{"formula": "Heusler MnCo2Si", "sg": "Fm-3m, #225", "case": "+2% (111) biaxial strain, out-of-plane dimension fixed", "xc": "DFT-r2SCAN", "calculated Eg [eV]": 0.00, "expt.": "unstrained MnCo2Si (full-Heusler, Fm-3m): band gap 0 eV (metallic, no gap)"}